| Compound | Symmetry | System | Theory | Remark | Result |
|---|---|---|---|---|---|
| MoWSi₄ | Cmme, orthorhombic | -2% (010) biaxial strain | rVV10 | - | DOS near EF (about ±0.4 eV) 0.131 states/eV per atom |
| RuTi₂Sr₃O₉ | P4/mmm, tetragonal | - | r²SCAN | - | a 3.913 Å; lattice constant c 11.76 Å; crystal density 5.568 g/cm³; average nearest-neighbor distance 2.110 Å |
| Ga₂YN₃ | P3m1, trigonal | - | PET-OMat-S (machine-learned potential) | doubtful: the cell is unstable against strain in DFT | bulk modulus B0 128 GPa |
| Ti2CrN3 | P-3m1 | - | MACE-MPA-0 (machine-learned potential) | without LO-TO splitting | highest phonon wavenumber at q = 0 (without LO–TO splitting) 543 cm^-1 |